Computed values

Compound  Space group  Case  Functional  Remark  Result
coherent Ir(111)/Ru(0001) interface doped with Th  -  0.77 nm² of interface per solute atom, supercell with 1:1 surface cells, rotation angle 0°, in-plane strains in Ru of 0.5% and 0.5%  PBEsol  the same calculation in r2SCAN missed its lab check; an idealized interface, with no sites tried inside the Ru; the conductor would break within itself first  ΔW_sep per solute atom (Rice-Wang), solute on the Ru fracture surface, negative for embrittlement -2.59 eV
beta-ZrF₄ (1̄11)  -  reaction ZrCl2* + 2 F* → Zr vacancy + ZrF2Cl2(g) at a top Zr atom (originally bonded to 6 F), surface area of 1.80 nm² per cell  ωB97M-V//r2SCAN+rVV10  not checked against measurements  ΔE_des of the etch product 2.36 eV
bare anatase TiO2(101)  -  ordered monolayer of the phosphonic acid C18H39O3P (R-PO(OH)2 → RPO3H* + H*, R = octadecyl, H* on a surface anion), 5.17 molecules per nm², 2 per cell  rev-vdW-DF2  protons moved, so the layer isn't quite the equation's product  gauche defect count of the molecular tails 0 per cell; ⟨N_bonds⟩ (molecule–surface) 1 per molecule; average O–Ti bond length (molecule–surface) 2.06 angstrom
defect complex of an oxygen vacancy and an added hydrogen atom near the a-Al₂O₃/a-InGa₃Zn₂O₈ heterointerface  -  5.2 Å from interface 1 on the amorphous Al₂O₃ side  r2SCAN  one site in one model; one charge is only metastable; the passivant doesn't stay bonded at the defect; the same calculation in HSE06 missed its lab check  (+3/+2) charge transition level above the a-InGa₃Zn₂O₈ VBM 3.03 eV; (+2/+1) charge transition level above the a-InGa₃Zn₂O₈ VBM 0.20 eV
O adsorbed on clean Ru(0001), coverage 1.3 nm⁻²  -  removal of one surface atom as Ru(g), surface area of 0.76 nm² per cell  RPBE//r2SCAN+rVV10  not checked against measurements; an upper bound  removal energy at the easiest site found, with any ligands taken from the surface 7.40 eV
monoclinic HfO₂  P2₁/c, no. 14  Oᵢ defect, N↑ − N↓ equivalent to 0 μB at q = +2 and 1 μB at q = +1  HISS + one-dimensional multiphonon theory with HSE06 coupling  a lower electronic state was found; the carrier changes its orbital on the way; the host also self-traps holes; such values missed their lab check badly, and real capture can be far faster  direct multiphonon-emission cross section for valence-band hole capture at 300 K, q = +1 4.6e-20 cm²
amorphous In-Zn oxide (In:Zn = 2:1)  -  Zn atom (bonded to 4 O at 1.91 to 2.12 Å), defect-free, quenched sample 1  r2SCAN with semicore states  such values missed their lab check; a learned potential made the glass  ⁶⁷Zn quadrupolar coupling constant C_Q 21.4 MHz
the gas-phase dissociative ionization e⁻ + RhO(OH)2 → RhO(OH)⁺ + OH + 2 e⁻  -  -  CCSD(T)//ωB97X-D3(BJ)  not checked against measurements; some of this molecule's thresholds have a large triples correction; spin-contaminated  thermochemical threshold at 0 K 12.48 eV
bare amorphous InGaZnO4  -  surface In atom (bonded to 3 O, and to C of the adsorbate; 0.5 Å below the adsorbate-free surface's top heavy atom) beside reacted (3-dimethylaminopropyl)dimethylindium (split into C6H15InN (on O) and CH3 (on In)), coverage 0.86 per nm²  r2SCAN ΔSCF on r2SCAN+rVV10 geometries  its lab check passed, but had no case like this; one small patch, and a learned potential made the glass; its calibration, in a metal, may not carry over; other products may be lower  In 3d5/2 binding energy (referenced to the vacuum level of the adsorbate-free surface, calibrated to one measured line) 449.94 eV
aniline adsorbed on α-cristobalite SiO2(101) with 4.9 Si-CH3 per nm²  -  0.61 intact molecules per nm²  CCSD(T)-corrected RPA+rSE//r2SCAN+rVV10  not checked against measurements  E_slab+ads − E_slab − E_ads,free -0.47 eV
rhombohedral Na₂Li₅Sn₄  R3̄m, no. 166  after r2SCAN structural relaxation  r2SCAN  -  ρλ along the a axis at constant λ 24.9 ×10⁻¹⁶ Ω m²; c-axis ρ₀λ figure of merit in the constant-mean-free-path approximation 504 ×10⁻¹⁶ Ω m²; ρλ product (constant mean free path, from the direction-averaged conductivity) 36.5 ×10⁻¹⁶ Ω m²
gaseous Al(dmpd)(CH3)2  -  dmpd: 2,4-dimethylpentadienyl  ωB97X-D3(BJ)  -  dipole moment μ 2.05 D
gaseous FeOBr2  -  name: dibromooxoiron  ωB97M-V//ωB97X-D3(BJ)  not checked against measurements; spin-contaminated  vertical IP 10.53 eV; VDE (anion) 4.62 eV
Ni(CO)₃(ads) → Ni(CO)₂(ads) + CO(ads) on NiSi₂(111) with Si termination  -  -  harmonic transition-state theory on rev-vdW-DF2  this method missed its lab check on barriers; the saddle has no imaginary mode on a rigid slab  log10(kf/s⁻¹) at 200 °C 9.5; log10(kf/s⁻¹) at 300 °C 10.0; log10(kf/s⁻¹) at 400 °C 10.4; log10(k_rev/s⁻¹) at 300 °C, per site at unit coverages 12.9
a free-standing (111) film of 2 cation layers cut from monoclinic (P21/c) Hf0.5Zr0.5O2  -  Hf and Zr in alternate planes, with 4 × (O replaced by 2 F) on each face per 49 Å² cell  r2SCAN+rVV10  not checked against measurements; it may have no barrier to the lower form; only metastable  mean bond length of F bound to 1 cation (at the face with the higher vacuum level) 1.91 Å; mean Bader charge of F bound to 1 cation (at the face with the higher vacuum level) -0.67 e; average bond length of 2-fold coordinated F at the surface with the higher vacuum level 2.09 angstrom; mean atoms-in-molecules (AIM) charge per F atom bonded to 2 cations at the face whose vacuum level lies higher -0.73 e; average bond length of 3-fold coordinated F at the surface with the higher vacuum level 2.20 angstrom; mean atoms-in-molecules (AIM) charge per F atom bonded to 3 cations at the face whose vacuum level lies higher -0.77 e
near-interface oxygen vacancy in a-ZrO₂/a-Al₂O₃  -  d = 3.1 Å from interface 2 into a-Al₂O₃, local coordination 3 × Al  TASK  one site in one model; a metastable level in HSE06; the defect moves or rebonds away from this site; not converged with the cell's size; a lower structure may be missing; the same calculation in HSE06 missed its lab check  (+2/+1) charge transition level above the a-ZrO₂ VBM 4.41 eV
NH₂/NH-terminated amorphous Si₃N₄ (4.3 NH₂/nm², 4.3 NH/nm²)  -  reaction RuO4 → RuO4* (in which the surface's Si-N bond parts), supercell area 1.16 nm², p_gas = 10 Pa  transition-state theory on r2SCAN+rVV10  this method missed its lab check on sticking probabilities; an electron probably moves on adsorption; an unconfirmed saddle; its edge-sharing tetrahedra may be unusually reactive; its electronic state is in doubt; one patch of a glass that a learned potential made; the slab has a lower form; with estimated vibrations  Arrhenius activation energy of the reaction from the adsorbed state at 250 °C 1.45 eV; lg(A/s⁻¹) for the forward reaction of the adsorbed reactant, T = 250 °C 13.8; log10[k(250 °C)/s⁻¹] for the adsorbed precursor state reacting -0.2
aqueous [PbCl2(OH)]⁻  -  trigonal pyramidal, singlet  B3LYP-D4/C-PCM with no outer waters  -  shortest Pb–Cl bond distance 2.717 angstrom; longest Pb–Cl bond length 2.731 angstrom; Pb–OH bond length 2.250 angstrom
pristine C54-TiSi₂(001)  -  reaction MoCp2H2 → C10H11Mo* + H* (by C-H scission, with further changes of bonds; MoCp2H2 = bis(cyclopentadienyl)dihydridomolybdenum), A = 1.57 nm² per cell  optB88-vdW//r2SCAN+rVV10  not checked against measurements; other bonds change too; the slab has a lower form  reaction energy from the separated reactants to the adsorbed products -2.44 eV
β-Ga2O3  C2/m  Li on Ga's site, tetrahedral Ga site, charge -2, no free-carrier scattering, 1e20 defects/cm³, averaged over directions  PBEsol (partly with r2SCAN force constants) + T-matrix and Boltzmann transport  the same calculation in r2SCAN missed its lab check on dopants that give free carriers; the defect's scattering is probably a little low; the change in the bonds probably reaches beyond the atoms calculated  κ_lat at 300 K with the defect modeled as a pure force-constant perturbation 14.5 W/m-K
gas-phase reaction Zr(NMe2)3(NEtMe) → Zr(NHMe)(NMe2)3 + C2H4  -  -  transition-state theory on PBE0-D3(BJ)  not checked against measurements  log10[k∞(200 °C)/s⁻¹] -16.5; log10[k∞(300 °C)/s⁻¹] -11.3; log10[k∞(400 °C)/s⁻¹] -7.7
4H-SiC  P63mc  Sn on Si's site, on the 2b site with 4 C neighbours at a mean 1.89 Å  DD-RSH-CAM  -  sole stable charge state 0.00 e
indium-doped SiGe (F-43m) with a dopant concentration of 8.7×10²⁰ atoms/cm³ (3.7% of the germanium replaced)  -  chemically ordered alloy, periodic neutral impurities, r2SCAN lattice of the undoped host, spin-orbit coupling neglected  HSE06 on r2SCAN geometries  not checked against measurements  height of the L valley above the bottom of the conduction band in the pure host 0.430 eV; change in L-valley energy upon doping, measured from the conduction band edge 0.006 eV
the gas-phase dissociative ionization e⁻ + Hf(NMe2)3(OMe) → Hf(NMe2)3⁺ + OCH3 + 2 e⁻  -  -  PBE0-D3(BJ)//ωB97X-D3(BJ)  not checked against measurements  thermochemical threshold at 0 K 10.29 eV
loss of one I atom from adsorbed MoOI₂ to the Mo(321) surface, leaving MoOI* and I*  -  -  harmonic transition-state theory on optB88-vdW//rev-vdW-DF2  the same calculation in rev-vdW-DF2 missed its lab check on barriers; a bond is so stretched that an adsorbate may be little more than its pieces  log10(kf/s⁻¹) at 200 °C 11.6; log10(kf/s⁻¹) at 300 °C 11.7; log10(kf/s⁻¹) at 400 °C 11.7
amorphous organosilicate dielectric (SiCOH) containing one -CH3 group per silicon atom (simulated as Si₂₂C₂₂O₃₃H₆₆)  -  reaction Si-O + NH3 → Si-NH2 + H-O of one molecule with one Si-O bond, one bond chosen for a low TS, 1.63 Å long, coordination 3 O + 1 C at the attacked Si and 2 Si at the leaving O, angle at that O 140°  transition-state theory on r2SCAN+rVV10  not checked against measurements; the glass is a bond-switching model; other bonds change too; rough, as the saddle's unstable mode wasn't resolved; no tunnelling or back reaction  pre-exponential factor including the ZPE term at 25 °C (log10 of the value in s⁻¹) 12.7; log10 of the reaction rate constant k in s⁻¹ at 400 °C, starting from the molecular precursor state beside the bond 5.6; lg r at 400 °C (reaction frequency r per bond in s⁻¹, gas uptake equilibrated at 1 bar) -3.6; pre-exponential factor including the ZPE term at 400 °C (log10 of the value in s⁻¹) 12.5; log10 of the reaction rate constant k in s⁻¹ at 900 °C, starting from the molecular precursor state beside the bond 8.4; lg r at 900 °C (reaction frequency r per bond in s⁻¹, gas uptake equilibrated at 1 bar) 0.0
clean TiN(100)  -  Si atom (bonded to 3 H and Si, and to N of the surface) of intact adsorbed Si2H6, at a coverage of 0.86/nm²  PBEsol ΔSCF on r2SCAN+rVV10 geometries  its lab check passed, but had no case like this  Si 2p3/2 BE (vs. EF, one-point calibration to experiment) 101.29 eV
TiO₂ in the rutile structure  -  (110) film clamped to the lattice of RhO2, space group Cmm2  r2SCAN+rVV10  not checked against measurements  computed E_gap 2.4 eV
diamond cubic Si  Fd-3m  Au on Si's site next to interstitial C, charge -2, spin 1/2, about Cs symmetry, nucleus: Si with 1 C at 1.86 Å, 3 Si at 2.30 to 2.49 Å and 1 Au at 2.42 Å, 1.86 Å from the atom with the most spin  PBEsol on HSE06 geometries  another electronic state than HSE06's  N↑ − N↓ in the atom's Voronoi cell 0.018 electrons
tetragonal (P42/nmc) ZrO2 with In on 6.25% of the cation sites and compensating vacancies on 1.56% of the O sites  -  clamped to the polar phase's (001) plane at 0% biaxial strain, in its own lowest orientation, one quasi-random Zr30In2O63 cell  PBEsol  not checked against measurements  average ion-clamped dielectric constant ε∞ 5.50
amorphous indium-zinc oxide (1:2 In:Zn)  -  In atom (neighbours O at 2.08, 2.13, 2.14 and 2.19 Å; nearest metal Zn at 3.09 Å; 1.88 Å from the defect) at an O vacancy (charge +1; the missing O was bonded to 4 In; nearest metals In at 1.9 Å, In at 2.1 Å, In at 2.5 Å, Zn at 2.9 Å and In at 2.9 Å)  r2SCAN  not checked against measurements; a learned potential made the glass; it may ionize in a larger cell; this method's Ga and In couplings were 30 to 70% too small in two measured radicals; the isotropic part lacks core polarization; this form is never the stable one in HSE06  a_iso(¹¹⁵In) 937 MHz; A_min(¹¹⁵In) (hyperfine principal value of smallest magnitude) 905 MHz; ¹¹⁵In HFCC (intermediate-magnitude principal component) 913 MHz; largest-magnitude eigenvalue of the In-115 hyperfine matrix 993 MHz
wurtzite AlN alloyed with Mg and Si at 16.7% and 16.7% of the cation sites, respectively  -  (0001) film, biaxial strain ε = +2%, one quasi-random cation arrangement in an Al₃₂Mg₈Si₈N₄₈ cell  LDA  not checked against measurements  open-circuit LA velocity along c, vL^D 10.07 km/s